Relaxed structures from a DFT study of Sn on Si's site at the C core of the Frank partial of vacancy type in SiC (P63mc)

They can include metastable forms and reference structures, such as a clean host or a free molecule. Learned potentials proposed many of the starting structures, and made any amorphous part.

The defect in the dipole's cell (C360Si359Sn, charge +2), relaxed in r2SCAN:
720
Lattice="15.9459 -19.0004 0.0069 16.0182 19.0004 0.1043 0 0 12.3107" pbc="T T T"
Si 17.694 -13.536 0.029
C 17.714 -11.623 0.041
Si 15.937 -10.964 0.026
C 15.94 -9.073 0.035
C 14.211 -6.499 0.034
C 10.738 -3.748 0.03
Si 21.257 -10.857 0.064
C 21.253 -8.978 0.063
Si 19.474 -8.421 0.056
Si 24.801 -8.029 0.07
C 19.488 -6.537 0.069
Si 15.995 -5.933 0.056
Si 21.242 -5.856 0.075
C 16.048 -4.063 0.083
C 21.261 -3.992 0.091
Si 12.578 -3.368 0.067
Si 17.81 -3.436 0.096
C 17.886 -1.564 0.131
C 12.7 -1.538 0.134
Si 16.15 -0.938 0.129
Si 21.365 -0.91 0.143
Si 5.341 3.027 0.061
C 8.935 3.079 0.104
C 14.285 3.404 0.128
C 19.486 3.423 0.141
Si 10.739 3.789 0.119
Si 21.242 3.99 0.14
Si 16.029 4.057 0.129
C 5.353 4.943 0.056
C 10.686 5.631 0.103
Si 7.102 5.793 0.079
C 16.004 5.93 0.11
C 21.269 5.851 0.104
Si 12.46 6.389 0.105
Si 17.767 6.573 0.108
C 7.122 7.683 0.073
C 12.469 8.261 0.091
C 17.766 8.466 0.089
Si 10.662 8.695 0.084
Si 15.991 9.081 0.088
C 10.665 10.571 0.069
Si 10.994 -0.913 0.166
C 11.052 0.87 0.172
C 16.124 0.928 0.156
Si 14.39 1.545 0.15
Si 19.539 1.553 0.202
C 21.274 0.919 0.291
Sn 8.969 1.016 0.33
Si 7.986 -5.269 1.441
C 8.021 -3.362 1.362
Si 6.058 0.432 1.394
C 25.256 0.464 1.355
C 16.755 -16.743 1.529
C 13.224 -14.038 1.524
Si 15.019 -13.483 1.544
C 9.727 -11.107 1.521
Si 13.283 -10.83 1.545
C 7.947 -8.401 1.495
Si 11.523 -8.17 1.532
C 11.54 -6.291 1.537
C 6.173 -5.682 1.486
C 2.623 -2.897 1.477
Si 4.443 -2.294 1.476
Si 24.232 -1.1 1.542
C 4.336 -0.34 1.537
Si 0.738 0.334 1.503
Si 27.177 0.532 1.499
Si 2.622 2.906 1.55
C 18.6 -14.177 1.571
Si 20.376 -13.464 1.601
C 15.04 -11.568 1.56
C 20.393 -11.554 1.603
Si 18.598 -10.975 1.586
C 18.599 -9.083 1.591
C 13.273 -8.94 1.553
C 23.926 -8.733 1.61
Si 16.832 -8.452 1.58
Si 22.12 -8.289 1.606
C 16.854 -6.566 1.594
C 22.123 -6.426 1.612
Si 13.358 -5.852 1.572
Si 18.619 -5.931 1.609
Si 23.871 -5.702 1.605
C 18.659 -4.06 1.63
C 13.422 -4.001 1.604
C 23.85 -3.883 1.601
Si 15.204 -3.427 1.623
Si 20.407 -3.399 1.636
Si 9.843 -3.08 1.573
Si 25.503 -2.971 1.599
C 29.109 -2.932 1.583
C 30.867 -0.303 1.584
C 6.278 2.422 1.605
C 27.355 2.52 1.583
Si 29.173 3.028 1.606
Si 23.869 3.798 1.581
C 8.007 5.28 1.645
C 23.926 5.644 1.592
C 13.364 5.839 1.646
C 18.634 5.933 1.65
Si 25.747 5.996 1.611
Si 9.774 6.125 1.642
Si 15.123 6.538 1.646
Si 20.41 6.507 1.64
C 9.795 7.997 1.627
Si 7.98 8.397 1.616
C 15.122 8.424 1.63
C 20.415 8.391 1.621
Si 23.991 8.709 1.608
Si 13.331 8.948 1.627
Si 18.654 9.078 1.624
C 13.322 10.845 1.611
C 18.644 10.979 1.61
Si 11.514 11.306 1.607
Si 22.205 11.402 1.605
Si 16.86 11.635 1.61
C 11.5 13.218 1.596
C 16.845 13.558 1.596
Si 13.219 14.09 1.591
Si 18.639 14.174 1.595
Si 14.964 16.756 1.582
C 15.292 -1.56 1.661
C 20.5 -1.54 1.674
Si 13.57 -0.929 1.667
Si 18.744 -0.935 1.674
C 13.559 0.916 1.69
C 18.696 0.929 1.728
Si 11.82 1.494 1.704
Si 16.961 1.563 1.696
C 11.662 3.31 1.66
Si 7.989 3.406 1.664
C 16.889 3.438 1.671
C 22.084 3.361 1.684
Si 13.406 3.988 1.662
Si 18.637 4.057 1.675
C 9.94 -1.242 1.756
Si 22.164 1.517 1.87
C 8.686 -0.251 2.08
C 7.259 -0.656 2.4
Si 24.473 1.276 2.839
Si 7.161 -2.564 2.851
C 14.024 -16.69 3.042
Si 8.855 -7.878 3.032
C 8.853 -5.982 2.996
Si 5.313 -4.963 3.023
C 5.336 -3.011 2.998
C 1.664 -0.315 3.048
Si 15.847 -16.088 3.067
C 15.901 -14.166 3.085
Si 17.693 -13.537 3.107
Si 12.373 -13.301 3.063
C 17.712 -11.624 3.12
C 12.381 -11.39 3.08
Si 15.937 -10.965 3.104
Si 21.255 -10.855 3.147
Si 10.635 -10.584 3.063
C 15.941 -9.073 3.113
C 21.253 -8.977 3.142
C 10.606 -8.695 3.065
Si 14.185 -8.375 3.098
Si 19.474 -8.42 3.135
Si 24.802 -8.029 3.149
C 14.212 -6.499 3.11
C 19.488 -6.537 3.147
C 24.805 -6.162 3.144
Si 15.996 -5.933 3.133
Si 10.684 -5.614 3.072
Si 26.526 -5.262 3.142
C 10.743 -3.751 3.102
Si 12.58 -3.363 3.141
Si 22.998 -3.31 3.138
C 26.497 -3.335 3.136
Si 28.157 -2.331 3.117
C 23.161 -1.414 3.111
C 28.05 -0.27 3.065
Si 3.47 0.327 3.064
Si 29.937 0.358 3.115
C 3.546 2.264 3.09
Si 5.34 2.997 3.123
C 24.689 3.093 3.101
Si 26.534 3.322 3.128
C 5.352 4.928 3.139
C 26.594 5.243 3.149
Si 23.068 6.324 3.141
C 23.072 8.197 3.145
C 10.666 10.57 3.148
C 21.305 10.843 3.147
Si 14.177 11.556 3.148
Si 19.539 11.583 3.148
C 14.151 13.496 3.134
C 19.53 13.506 3.135
Si 15.93 14.189 3.134
C 15.9 16.119 3.124
Si 17.715 16.755 3.128
Si 21.243 -5.856 3.153
C 16.049 -4.063 3.158
C 21.262 -3.993 3.168
Si 17.811 -3.436 3.172
C 17.887 -1.564 3.206
C 12.72 -1.532 3.206
Si 11.023 -0.903 3.238
Si 16.151 -0.938 3.202
Si 21.365 -0.909 3.22
C 16.126 0.928 3.23
Si 14.393 1.546 3.224
C 8.965 2.856 3.183
C 14.285 3.405 3.204
C 19.485 3.423 3.219
Si 10.733 3.752 3.197
Si 21.242 3.99 3.218
Si 16.029 4.057 3.206
C 10.68 5.604 3.18
Si 7.094 5.793 3.175
C 16.004 5.93 3.188
C 21.269 5.851 3.182
Si 12.458 6.379 3.183
Si 17.767 6.573 3.186
C 7.118 7.683 3.161
C 12.467 8.255 3.169
C 17.767 8.466 3.168
Si 10.662 8.693 3.164
Si 21.319 8.95 3.157
Si 15.992 9.08 3.167
C 15.977 10.984 3.152
C 11.041 0.894 3.265
Si 19.539 1.553 3.279
C 21.273 0.919 3.368
Si 9.246 1.019 3.391
C 8.031 -3.37 4.425
C 25.256 0.464 4.433
Si 7.992 -5.268 4.514
Si 4.457 -2.308 4.544
Si 6.224 0.335 4.451
C 16.758 -16.743 4.608
C 18.599 -14.181 4.649
C 13.224 -14.038 4.602
Si 15.018 -13.484 4.623
C 15.039 -11.569 4.638
C 9.727 -11.108 4.598
Si 13.283 -10.83 4.623
C 13.273 -8.941 4.63
C 7.947 -8.402 4.572
Si 11.524 -8.171 4.608
C 11.543 -6.292 4.611
Si 13.36 -5.852 4.647
C 6.177 -5.681 4.562
Si 9.855 -3.074 4.632
C 2.631 -2.893 4.559
Si 24.231 -1.1 4.62
C 4.451 -0.34 4.569
Si 0.748 0.333 4.58
Si 27.177 0.532 4.578
C 6.31 2.328 4.635
Si 2.623 2.904 4.623
Si 20.377 -13.477 4.676
C 20.392 -11.562 4.682
Si 18.598 -10.978 4.664
C 18.6 -9.085 4.669
C 23.928 -8.736 4.689
Si 16.833 -8.453 4.658
Si 22.122 -8.291 4.684
C 16.855 -6.567 4.671
C 22.124 -6.427 4.691
Si 18.62 -5.931 4.686
Si 23.872 -5.702 4.683
C 18.659 -4.06 4.707
C 13.426 -4.001 4.676
C 23.85 -3.883 4.679
Si 15.209 -3.427 4.699
Si 20.407 -3.399 4.713
Si 25.502 -2.971 4.677
C 29.11 -2.931 4.662
C 15.304 -1.561 4.736
Si 13.586 -0.929 4.742
C 30.872 -0.303 4.664
C 27.355 2.52 4.661
Si 29.173 3.028 4.685
Si 8.02 3.32 4.713
C 11.67 3.31 4.741
C 16.889 3.438 4.748
Si 23.869 3.798 4.659
Si 13.41 3.989 4.741
C 8.017 5.221 4.705
C 23.925 5.643 4.67
C 13.365 5.838 4.724
C 18.634 5.933 4.728
Si 25.746 5.996 4.688
Si 9.773 6.105 4.715
Si 15.124 6.538 4.724
Si 20.41 6.507 4.718
C 9.795 7.984 4.703
Si 7.982 8.393 4.695
C 15.122 8.423 4.709
C 20.415 8.39 4.7
Si 23.991 8.709 4.685
Si 13.33 8.945 4.705
Si 18.655 9.078 4.704
C 13.322 10.843 4.689
C 18.644 10.979 4.691
Si 11.514 11.305 4.685
Si 22.206 11.403 4.683
Si 16.861 11.635 4.688
C 11.5 13.218 4.675
C 16.847 13.56 4.676
Si 13.22 14.091 4.67
Si 18.643 14.175 4.673
Si 14.966 16.757 4.662
C 20.5 -1.54 4.751
C 10.025 -1.236 4.801
Si 18.744 -0.935 4.75
C 13.575 0.915 4.766
C 18.696 0.929 4.805
Si 11.846 1.498 4.786
Si 16.962 1.562 4.773
C 22.084 3.361 4.762
Si 18.637 4.057 4.753
Si 22.163 1.516 4.947
C 8.825 -0.22 4.959
C 7.495 -0.701 5.294
Si 7.232 -2.561 5.926
Si 24.473 1.276 5.916
C 14.027 -16.689 6.12
Si 15.85 -16.088 6.144
Si 12.373 -13.301 6.141
Si 10.635 -10.585 6.14
C 10.608 -8.697 6.141
Si 8.858 -7.881 6.107
C 8.859 -5.988 6.069
Si 10.689 -5.613 6.144
Si 5.331 -4.95 6.1
C 5.377 -2.976 6.073
C 1.702 -0.314 6.113
C 28.052 -0.269 6.143
Si 3.522 0.334 6.125
C 15.901 -14.166 6.163
Si 17.693 -13.54 6.184
C 17.712 -11.627 6.197
C 12.381 -11.391 6.157
Si 15.937 -10.966 6.182
Si 21.26 -10.866 6.221
C 15.941 -9.074 6.19
C 21.256 -8.984 6.219
Si 14.186 -8.376 6.175
Si 19.476 -8.424 6.212
Si 24.803 -8.029 6.226
C 14.213 -6.5 6.187
C 19.489 -6.54 6.224
C 24.806 -6.161 6.221
Si 15.997 -5.934 6.21
Si 21.243 -5.856 6.231
Si 26.526 -5.261 6.219
C 16.051 -4.064 6.235
C 21.261 -3.993 6.246
C 10.752 -3.749 6.17
Si 12.589 -3.365 6.215
Si 17.812 -3.437 6.25
Si 22.997 -3.31 6.216
C 26.497 -3.334 6.214
Si 28.158 -2.33 6.195
C 23.16 -1.414 6.189
Si 29.942 0.359 6.193
C 3.559 2.258 6.16
Si 5.353 2.951 6.18
C 24.688 3.093 6.179
Si 26.533 3.322 6.206
C 5.366 4.893 6.202
C 26.594 5.243 6.226
Si 7.107 5.761 6.235
Si 23.068 6.324 6.219
C 7.124 7.661 6.229
C 23.073 8.197 6.223
C 12.467 8.253 6.246
C 17.767 8.466 6.246
Si 10.661 8.688 6.24
Si 21.32 8.951 6.235
Si 15.992 9.081 6.245
C 10.666 10.567 6.225
C 21.307 10.844 6.225
C 15.977 10.985 6.23
Si 14.178 11.556 6.225
Si 19.544 11.588 6.226
C 14.153 13.498 6.211
C 19.543 13.518 6.213
Si 15.933 14.191 6.212
C 15.906 16.123 6.202
Si 17.725 16.756 6.205
C 17.891 -1.564 6.283
C 12.748 -1.536 6.281
Si 11.058 -0.905 6.305
Si 16.158 -0.939 6.279
Si 21.364 -0.91 6.298
C 11.063 0.892 6.333
C 16.13 0.927 6.309
Si 14.4 1.545 6.303
C 8.965 2.84 6.264
C 14.287 3.404 6.283
C 19.485 3.423 6.297
Si 10.735 3.746 6.276
Si 21.242 3.99 6.295
Si 16.03 4.057 6.284
C 10.68 5.598 6.258
C 16.005 5.929 6.266
C 21.269 5.85 6.26
Si 12.457 6.377 6.26
Si 17.768 6.573 6.264
C 21.273 0.918 6.446
Si 9.267 1.009 6.424
Si 19.538 1.553 6.357
C 8.058 -3.395 7.491
C 25.256 0.464 7.51
C 7.949 -8.402 7.649
C 6.185 -5.678 7.64
Si 8.005 -5.281 7.588
C 2.642 -2.886 7.636
Si 4.472 -2.296 7.623
C 16.767 -16.744 7.684
C 18.604 -14.185 7.724
C 13.224 -14.038 7.679
Si 15.019 -13.484 7.7
Si 20.385 -13.492 7.746
C 15.039 -11.569 7.716
C 9.728 -11.108 7.676
Si 18.6 -10.982 7.739
Si 13.284 -10.83 7.7
C 18.602 -9.088 7.746
C 13.274 -8.941 7.708
Si 16.834 -8.454 7.735
Si 11.525 -8.173 7.684
C 16.855 -6.567 7.75
C 11.545 -6.295 7.686
Si 13.362 -5.853 7.724
Si 9.872 -3.072 7.699
C 29.113 -2.93 7.739
Si 24.231 -1.1 7.697
C 4.436 -0.325 7.677
C 30.885 -0.301 7.738
Si 0.769 0.334 7.654
Si 27.177 0.532 7.655
C 6.3 2.342 7.737
C 27.356 2.52 7.738
Si 2.634 2.9 7.702
Si 23.869 3.798 7.736
C 23.925 5.644 7.748
Si 13.222 14.092 7.747
Si 14.971 16.759 7.738
C 20.396 -11.572 7.752
C 23.928 -8.737 7.762
Si 22.122 -8.292 7.76
C 22.124 -6.428 7.768
Si 18.619 -5.932 7.764
Si 23.871 -5.702 7.76
C 18.658 -4.06 7.786
C 13.43 -4.004 7.753
C 23.85 -3.883 7.756
Si 15.211 -3.428 7.776
Si 20.407 -3.399 7.792
Si 25.502 -2.971 7.754
C 15.314 -1.563 7.815
C 20.499 -1.54 7.83
C 10.043 -1.231 7.846
Si 13.6 -0.931 7.819
Si 18.743 -0.935 7.831
Si 6.151 0.413 7.78
C 13.579 0.914 7.845
Si 29.173 3.029 7.762
Si 8.025 3.316 7.795
C 11.669 3.307 7.822
C 16.889 3.437 7.827
C 22.084 3.361 7.839
Si 13.409 3.988 7.82
Si 18.637 4.057 7.831
C 8.018 5.215 7.78
C 13.365 5.837 7.802
C 18.635 5.933 7.806
Si 25.746 5.996 7.766
Si 9.774 6.103 7.792
Si 15.124 6.538 7.802
Si 20.41 6.508 7.796
C 9.795 7.982 7.78
Si 7.982 8.391 7.764
C 15.122 8.423 7.786
C 20.415 8.391 7.777
Si 23.991 8.709 7.762
Si 13.33 8.945 7.782
Si 18.655 9.08 7.781
C 13.322 10.844 7.766
C 18.647 10.983 7.768
Si 11.515 11.305 7.761
Si 22.208 11.405 7.761
Si 16.863 11.638 7.766
C 11.501 13.218 7.751
C 16.852 13.564 7.753
Si 18.649 14.181 7.75
C 18.696 0.929 7.884
Si 11.848 1.495 7.864
Si 16.962 1.561 7.853
C 8.848 -0.176 7.952
Si 22.163 1.516 8.025
C 7.478 -0.704 8.213
Si 7.235 -2.551 8.941
Si 24.473 1.276 8.994
C 8.861 -5.991 9.149
C 5.385 -2.969 9.147
C 14.028 -16.689 9.195
Si 15.852 -16.088 9.22
C 15.903 -14.166 9.239
Si 12.373 -13.301 9.218
C 12.382 -11.39 9.235
Si 10.636 -10.585 9.218
C 10.609 -8.696 9.22
Si 8.859 -7.883 9.186
Si 10.691 -5.62 9.219
Si 5.335 -4.945 9.176
C 10.759 -3.759 9.24
C 1.699 -0.311 9.201
C 28.053 -0.269 9.218
Si 3.518 0.338 9.239
C 3.563 2.264 9.25
Si 17.695 -13.539 9.26
C 17.713 -11.626 9.273
Si 15.938 -10.965 9.259
Si 21.257 -10.86 9.293
C 15.941 -9.074 9.268
C 21.254 -8.98 9.295
Si 14.185 -8.376 9.253
Si 19.475 -8.422 9.289
Si 24.802 -8.03 9.302
C 14.211 -6.499 9.267
C 19.488 -6.538 9.302
C 24.805 -6.162 9.298
Si 15.995 -5.934 9.289
Si 21.242 -5.856 9.308
Si 26.526 -5.262 9.296
C 16.048 -4.063 9.316
C 21.261 -3.993 9.324
Si 12.594 -3.369 9.292
Si 17.81 -3.437 9.329
Si 22.998 -3.31 9.293
C 26.497 -3.334 9.291
Si 28.158 -2.33 9.271
C 23.16 -1.414 9.267
Si 29.943 0.359 9.266
Si 5.355 2.968 9.294
C 24.689 3.093 9.256
Si 26.533 3.323 9.283
C 5.363 4.905 9.284
C 26.594 5.243 9.304
C 10.678 5.6 9.336
Si 7.1 5.785 9.301
C 16.004 5.929 9.344
C 21.269 5.851 9.337
Si 23.068 6.324 9.297
Si 12.457 6.378 9.338
Si 17.767 6.573 9.341
C 7.12 7.678 9.298
C 23.073 8.198 9.301
C 12.466 8.254 9.324
C 17.767 8.467 9.323
Si 10.661 8.692 9.315
Si 21.32 8.952 9.312
Si 15.992 9.082 9.322
C 10.666 10.569 9.301
C 21.308 10.846 9.302
C 15.978 10.986 9.307
Si 14.178 11.557 9.302
Si 19.546 11.591 9.303
C 14.154 13.499 9.288
C 19.546 13.521 9.29
Si 15.935 14.193 9.289
C 15.909 16.124 9.279
Si 17.73 16.759 9.284
C 17.887 -1.564 9.365
C 12.758 -1.541 9.354
Si 11.076 -0.91 9.358
Si 16.152 -0.939 9.364
Si 21.364 -0.91 9.376
C 11.06 0.887 9.409
C 16.128 0.927 9.39
Si 9.26 0.994 9.427
Si 14.396 1.544 9.386
Si 19.538 1.553 9.436
C 8.958 2.839 9.351
C 14.286 3.404 9.362
C 19.485 3.423 9.375
Si 10.732 3.746 9.357
Si 21.242 3.99 9.373
Si 16.029 4.056 9.362
C 21.273 0.919 9.524
C 8.053 -3.382 10.561
C 25.257 0.464 10.587
C 7.948 -8.401 10.728
C 6.181 -5.677 10.718
Si 7.998 -5.278 10.661
C 2.644 -2.885 10.714
Si 4.475 -2.285 10.707
Si 0.745 0.334 10.729
Si 27.178 0.532 10.731
C 16.76 -16.742 10.76
C 18.602 -14.179 10.802
C 13.225 -14.038 10.757
Si 15.02 -13.483 10.777
Si 20.38 -13.472 10.823
C 15.04 -11.569 10.793
C 20.395 -11.559 10.828
C 9.728 -11.107 10.754
Si 18.599 -10.977 10.816
Si 13.284 -10.83 10.778
C 18.6 -9.084 10.823
C 13.273 -8.94 10.786
C 23.926 -8.734 10.84
Si 16.832 -8.453 10.813
Si 22.12 -8.29 10.837
Si 11.524 -8.17 10.765
C 16.854 -6.566 10.828
C 22.123 -6.427 10.845
C 11.54 -6.289 10.77
Si 13.359 -5.852 10.805
Si 18.619 -5.931 10.842
Si 23.871 -5.702 10.838
C 13.422 -4.001 10.838
C 23.85 -3.884 10.833
Si 9.88 -3.112 10.773
Si 25.502 -2.971 10.831
C 29.11 -2.931 10.815
Si 24.232 -1.1 10.775
C 8.83 -0.39 10.797
C 4.438 -0.328 10.784
C 30.872 -0.302 10.812
C 27.356 2.52 10.815
Si 2.627 2.906 10.783
Si 29.173 3.028 10.839
Si 23.869 3.798 10.814
C 8.008 5.271 10.841
C 23.926 5.644 10.826
Si 25.747 5.996 10.844
Si 7.98 8.395 10.842
Si 23.991 8.71 10.841
C 13.322 10.845 10.843
C 18.647 10.983 10.844
Si 11.514 11.306 10.838
Si 22.207 11.405 10.838
Si 16.863 11.638 10.843
C 11.5 13.219 10.829
C 16.851 13.564 10.83
Si 13.22 14.091 10.824
Si 18.649 14.182 10.828
Si 14.966 16.758 10.814
C 18.658 -4.06 10.864
Si 15.205 -3.427 10.858
Si 20.407 -3.399 10.869
C 15.296 -1.561 10.901
C 20.499 -1.54 10.908
C 10.05 -1.275 10.886
Si 13.575 -0.93 10.908
Si 18.743 -0.935 10.909
C 13.566 0.914 10.925
Si 11.828 1.492 10.946
Si 16.961 1.562 10.932
C 6.306 2.396 10.85
C 11.664 3.309 10.902
Si 8.004 3.39 10.856
C 16.889 3.438 10.905
C 22.084 3.361 10.917
Si 13.407 3.988 10.897
Si 18.637 4.057 10.909
C 13.364 5.838 10.88
C 18.635 5.933 10.883
Si 9.772 6.122 10.866
Si 15.123 6.538 10.879
Si 20.41 6.508 10.873
C 9.795 7.995 10.856
C 15.122 8.424 10.863
C 20.415 8.391 10.854
Si 13.331 8.948 10.859
Si 18.655 9.08 10.858
C 18.695 0.929 10.963
Si 22.164 1.517 11.102
C 7.567 -0.741 11.3
Si 6.121 0.473 11.267
Si 7.246 -2.598 12.061
Si 24.474 1.276 12.071
C 8.851 -5.979 12.232
C 5.382 -2.968 12.23
C 14.025 -16.689 12.273
Si 15.849 -16.087 12.298
C 15.902 -14.165 12.317
Si 12.373 -13.301 12.296
C 12.381 -11.39 12.312
Si 10.635 -10.583 12.296
C 10.606 -8.694 12.298
Si 14.185 -8.375 12.331
Si 8.855 -7.877 12.266
Si 10.683 -5.614 12.308
Si 5.329 -4.949 12.256
Si 28.157 -2.331 12.349
C 23.161 -1.415 12.345
C 1.653 -0.315 12.271
C 28.051 -0.269 12.296
Si 3.45 0.322 12.306
Si 29.938 0.359 12.345
C 3.55 2.267 12.325
C 24.689 3.093 12.334
C 24.805 -6.161 12.376
Si 26.526 -5.262 12.374
Si 22.998 -3.31 12.371
C 26.497 -3.335 12.368
Si 26.534 3.322 12.361
C 26.594 5.243 12.382
Si 23.068 6.324 12.374
C 23.073 8.198 12.378
Si 21.32 8.951 12.389
C 21.307 10.844 12.379
C 15.977 10.985 12.383
Si 14.177 11.556 12.38
Si 19.544 11.589 12.381
C 14.151 13.496 12.365
C 19.542 13.519 12.368
Si 15.93 14.189 12.366
C 15.9 16.12 12.355
Si 17.715 16.754 12.358
